Calculated properties

| Compound | Case | Method | Remark | C_Q(¹⁷O) [MHz] |
|---|---|---|---|---|
| amorphous InGaZnO4 | O atom (bonded to 4 Zn at 1.90 to 2.04 Å), defect-free, melt-quenched sample 2 | LAK on r2SCAN geometries | such values missed their lab check; a learned potential made the glass | 2.18 |